Simulation summary

| Formula | Space group | Functional | Remark | Formation energy [eV atom⁻¹] |
|---|---|---|---|---|
| CrMoN2 | Pmm2 | DFT (LDA) | doubtful: it includes the strain energy of another functional's geometry | -1.02 |
| CoAuSi2 | Pmn21 | DFT-PBE | - | -0.13 |